Simulation summary

Calculations on the platinum indium antimonide Pt<sub>2</sub>InSb in P-6m2 with DFT (PBEsol) yield a 300 K resistivity of 8-nm-wide square nanowires calculated with spin-orbit interaction of 17.4 μΩ cm.
With DFT (PBEsol), we obtain for the Hf-Ti-Os compound HfTi<sub>2</sub>Os<sub>3</sub> in P4/mmm a 300 K resistivity of 8-nm-wide square nanowires calculated with spin-orbit interaction of 26.7 μΩ cm.
Calculations on antifluorite Ir<sub>2</sub>P with DFT (PBEsol) yield a 300 K resistivity of 8-nm-wide square nanowires calculated with spin-orbit interaction of 16.7 μΩ cm.
Calculations on the Ta-Re-Tc compound Ta<sub>2</sub>ReTc in Fm-3m with DFT (PBEsol) yield a 300 K resistivity of 8-nm-wide square nanowires calculated with spin-orbit interaction of 23.2 μΩ cm.
With DFT (PBEsol), we obtain for the Li-Pt-Zn compound LiPt<sub>2</sub>Zn in Fm-3m a 300 K resistivity of 8-nm-wide square nanowires calculated with spin-orbit interaction of 21.9 μΩ cm.
Calculations on HfTiOs2 in Fm-3m with DFT (PBEsol) yield a 300 K resistivity of 8-nm-wide square nanowires calculated with spin-orbit interaction of 42.8 μΩ cm.
Calculations on OsRhAl2 in Fm-3m with DFT (PBEsol) yield a 300 K resistivity of 8-nm-wide square nanowires calculated with spin-orbit interaction of 15.0 μΩ cm.
Calculations on Pd2Hg in Immm with DFT (PBEsol) yield a 300 K resistivity of 8-nm-wide square nanowires calculated with spin-orbit interaction of 10.2 μΩ cm.